Simulation summary

Na2Li3CoO4 (sodium lithium cobalt oxide) (space group Pnnm) by r2SCAN+U => hole effective mass along the c axis 7.6 m_e
Cs2PoBr4Cl2 (space group I4/mmm) by r2SCAN+rVV10 => ΔE(VB1–VB2) 0.42 eV
HfNiAl2 (space group P4/mmm) by DFT-r2SCAN => (ρλ)_max (worst transport axis) 15.2 ×10⁻¹⁶ Ω m²
intermetallic Sc4Rh3Al16 (space group P4/mmm) by DFT-r2SCAN => unscreened free-carrier plasma energy ħω_p 2.91 eV, minimum Drude plasma frequency over polarization directions 2.30 eV, energy of the lowest-lying plasmon 16.09 eV, solar absorptance at zero transmittance 43 %, visible light transmittance of a 10 nm film 20 %, spectral width of the indefinite-permittivity range 0.00 eV
MgPd5Bi (space group P4/mmm) by DFT-r2SCAN => magnesium electric field gradient (Vzz) -0.06 ×10²¹ V/m², (Vxx − Vyy)/Vzz at the Mg site 0.00, absolute value of the nuclear quadrupole coupling constant of magnesium 0.313 MHz, highest Mg NQR frequency 0.094 MHz, bismuth electric field gradient (Vzz) -22.5 ×10²¹ V/m², (Vxx − Vyy)/Vzz at the Bi site 0.00
La2ScAlS6 (space group P21/c) by DFT-r2SCAN => band gap pressure coefficient 15.6 meV/GPa, calculated band gap volume deformation potential -1.29 eV, calculated logarithmic volume derivative of the minimum direct bandgap -1.29 eV, bulk modulus under hydrostatic loading 82.9 GPa
W2NiIr9 (space group P4/mmm) by DFT-r2SCAN => W 5d electron count per atom (filled states) 4.8, barycentre of the filled part of the W 5d band referenced to the Fermi energy -4.09 eV, Ni 3d electron count per atom (filled states) 8.7, barycentre of the filled part of the Ni 3d band referenced to the Fermi energy -2.04 eV, Ir 5d electron count per atom (filled states) 7.9, barycentre of the filled part of the Ir 5d band referenced to the Fermi energy -3.80 eV
Fr2NaSbCl6 (space group Fm-3m) by r2SCAN + SOC => valence-band spin splitting 0.00 meV, α (VB spin splitting) 0.00 eV Å, conduction-band spin splitting Δc 0.00 meV, spin-splitting coefficient αCB 0.00 eV Å